reaction Ru(hfac)2(CO)2* → Ru(hfac)(CO)2* + hfac* on Ru(0001) precovered with 3.8 CO per nm², 1.59 nm² cell, hfac: hexafluoroacetylacetonate by r2SCAN+rVV10//rev-vdW-DF2 (remark: the same calculation in rev-vdW-DF2 missed its lab check on clean surfaces' barriers; a lower path may have been missed; DFT didn't follow the whole path; an earlier saddle may be higher) -> activation barrier from the adsorbed reactant 0.56 eV, energy of the transition state relative to the gas-phase reactant -3.30 eV
reaction Rh(hfac)(CO)2* → Rh(CO)2* + hfac* on Rh(111) precovered with 4.5 C2H5 per nm², 1.57 nm² cell, hfac: hexafluoroacetylacetonate by rev-vdW-DF2 (remark: this method missed its lab check on clean surfaces' barriers) -> activation barrier from the adsorbed reactant 1.95 eV, energy of the transition state relative to the gas-phase reactant -0.35 eV, energy of the transition state less that on the clean surface, both relative to the gas 2.17 eV
the reaction CH3CH2I* → CH3CHI* + H* on Ir(111) precovered with 1.9 hfac per nm², 1.61 nm² cell, hfac: hexafluoroacetylacetonate by rev-vdW-DF2 (remark: this method missed its lab check on clean surfaces' barriers) -> activation barrier from the adsorbed reactant 0.76 eV, reverse activation barrier from the separately adsorbed products 0.60 eV